DFT results

Crystal	System	Theory	Remark	Isotropic ⁶¹Ni hyperfine interaction [MHz]
wurtzite aluminium nitride	aluminum-site nickel, charge -2, spin 1/2, about Cs symmetry, nucleus: Ni with 4 N at 2.06 to 2.18 Å, part of the defect and with the most spin	DD-PBE0 on HSE06 geometries	transition-metal guests' couplings missed their lab check; much of the isotropic part may be the PAW potential's error; the orbital term is left out, and may be large	56.3